{"formula": "Ga2IrLaGe", "sg": "I4mm, no. 107", "case": "(1 1 2) surface", "xc": "RPBE", "energy of CH4's fragments side by side in RPBE [eV]": 0.10}